Ru (space group P63/mmc), Ti-Cl pair (Ti on Ru's site and Cl off-centre on a vacant Ru site), 96-site supercell, 2.30 Å apart, on lattice sites 2.65 Å apart, sharing 2 host neighbours, Cl beside 2 Ru by PBEsol on rescaled r²SCAN geometries (remark: the same calculation in r2SCAN missed its lab check on indium's pairs in Cu and Ag; may include binding to the vacancy beside Cl) → binding energy Eb (positive values indicate an attractive interaction) 0.355 eV
NiSi (space group Pnma), As-C pair (As on Si's site and C off-centre on a vacant Ni site), MnP type structure, 96-site supercell, 1.97 Å apart, on lattice sites 2.26 Å apart, sharing no host neighbours, C beside 3 Si and 1 Ni by r2SCAN (remark: not checked against measurements; may include binding to the vacancy beside C; the interaction reaches far, so further shells and periodic images may matter) → binding energy Eb (positive values indicate an attractive interaction) -0.053 eV
Mo (molybdenum) (space group Im-3m, No. 229), pair of substitutional manganese atoms on the Mo sublattice, periodic simulation cell of 108 sites by PBEsol on rescaled r²SCAN geometries (remark: the same calculation in r2SCAN missed its lab check on indium's pairs in Cu and Ag; the functionals find different magnetic states) → binding energy (most stable structure identified, positive for attraction and negative for repulsion) 0.106 eV
RuAl (ruthenium aluminide) (space group Pm-3m, No. 221), interstitial H paired with interstitial O, CsCl prototype, 108 atoms in the defect-free supercell by RPBE on rescaled r²SCAN geometries (remark: not checked against measurements) → binding energy (most stable structure identified, positive for attraction and negative for repulsion) 0.027 eV